First-principles data

At the DFT-HSE06 level, K3AuGe4 (Pmmn, orthorhombic) shows a computed min. direct gap of 1.33 eV and a computed band gap with SOC of 1.11 eV.
At the DFT-r2SCAN level, MgCu4Sn (F-43m) shows a shear modulus of 65 GPa and a tensile modulus of 163 GPa.
At the PBEsol+DMFT at 600 K, paramagnetic level, CoTiO3 (R-3, rhombohedral) (double counting: following, bands: pbesol, kelvin: 600) shows an Eg (DMFT, paramagnetic) of 3.0 eV, a largest long-lived local moment along one axis in paramagnetic DMFT of 2.85 μB and a largest instantaneous local magnetic moment along one axis from DMFT of 2.88 μB. As measured, CoTiO3 (R-3) has a band gap of 2.25 eV.
At the r2SCAN+rVV10 level, cristobalite-like GeSe2 (I-42d, tetragonal) shows an average volume per atom of 27.0 Å^3/atom.
At the r2SCAN with spin-orbit coupling, self-consistent level, Fe6CoGe (R-3m) shows a self-consistent r2SCAN magnetocrystalline anisotropy constant K of 0.83 MJ/m³ and a magnetocrystalline anisotropy energy (MAE) per magnetic atom from self-consistent r²SCAN calculations of 0.070 meV.
According to DFT-r2SCAN, the Ga(SH)S (010) surface (Pna21, orthorhombic) has a specific surface energy of 0.27 J m-2.
According to derived from the RPA on the volume (on r2SCAN's orbitals), Ba3La4O9 (R3, rhombohedral) has a ρ_RPA of 5.86 g/cc.
According to r2SCAN+DMFT at 600 K with a fixed double counting, paramagnetic, Ta3Mo2Os (Cmmm, orthorhombic) has a gap in the paramagnetic DMFT spectral function of 0.0 eV, a correlation-induced mass enhancement calculated with DMFT of 1.05, a DMFT electronic specific heat coefficient per formula unit of 7.8 mJ/(mol K²) and a DMFT instantaneous local magnetic moment of 1.677 μB.